DFT results

| Formula | Symmetry | Functional | Density of states within about 0.4 eV of the Fermi level [states/eV per atom] |
|---|---|---|---|
| C1 Hf6 N1 O1 | No. 149 | WC | 0.692 |